At the PET-MAD-S 1.6 (machine-learned potential) level, the (001) surface of Ti8Nb (I4/mmm) (8.0 Å film) shows a surface energy per unit area of 1.76 J m⁻².

At the r²SCAN level, Ru₂BaO₆ (100) (Pbam, orthorhombic) (6.0 Å thin film) shows a surface energy per unit area of 0.86 J m⁻².

At the GGA-PBEsol level, Al₂Ru (001) (Fddd, orthorhombic) (8.8 Å thin film) shows a surface energy per unit area of 2.11 J m⁻².

According to PET-OMat-S+D3(BJ) (machine-learned potential), NiPtHf₂Si₂ (11-20) (R3m, rhombohedral) (4.2 Å thin film) has a surface energy per unit area of 2.37 J m⁻².